[WC] YLuTa₂O₈ [C2]: directionally averaged hole effective mass (harmonic mean) = 1.803 m₀
[PW91] ScGa₂AlO₆ [R3]: calculated bandgap = 3.9 eV
[non-SCC DFTB (tight binding)] β-quartz silica: energy difference ΔE with respect to the P21 phase = -2.91 meV atom⁻¹
[MACE-MPA-0+D3(BJ) (machine-learned potential)] Bi₂FeAlO₆ [R3]: lowest q = 0 optical phonon frequency ν_opt (minus sign if imaginary) = 83.52 cm^-1
[PET-OMat-S (machine-learned potential)] TiMnSi₂ [P2₁] (remark: without LO-TO splitting): highest phonon wavenumber at q = 0 (without LO–TO splitting) = 456 cm^-1
[GGA-PBEsol] Mg₂Zn₃O₅ [Cm]: shortest O–neighbor distance in the first coordination shell = 1.964 Å, maximum first-shell O–neighbour separation r_max = 1.989 Å
[GGA-PBEsol] Al₂SeS, two-dimensional crystal, lattice parameters set to Ga₂SeS values (remark: without LO-TO splitting): highest phonon wavenumber at q = 0 (without LO–TO splitting) = 471 cm^-1
[PBE+D3] Al₃PAs₂ [Imm2], uniaxial strain ∥ [010]: -1.5%, transverse dimensions constant (remark: doubtful): electron effective mass m* = 0.32 m₀
[GGA-PBEsol] Heusler FeCo₂In [Fm3̄m], uniaxial strain ∥ [111]: +2%, transverse dimensions constant: magnetic moment = 1.3 Bohr magnetons per atom
[r²SCAN+SOC] TlInNP [R3m], P = 3 GPa: density of states at the Fermi level = 0.154 states/eV per atom
[GGA-PBE] KLaHfTiO₆ [Pmm2], (100) biaxial strain, ε∥ = +2.4%, ε⊥ = 0: calculated bandgap = 2.5 eV
[GGA-PBEsol] ZrMoN2 [P-3m1], -4.5% biaxial strain in the (0001) plane: calculated bandgap = 0.0 eV
[EAM (force field)] Mg₇Ti [Fm3̄m]: bulk modulus B = 47 GPa
[GGA-PBEsol] Na2MnN2 [P-3m1]: mean atomic volume = 13 Å^3/atom
[PET-OMat-S (machine-learned potential)] Sr₂MgIrO₆ [Fm3̄m], biaxial ε∥ = -1%, (111) plane: mean atomic volume = 13 Å^3/atom
[GGA-PBEsol] InAl2P3 [P3m1], -2.4% biaxial strain in the (0001) plane: calculated bandgap = 0.9 eV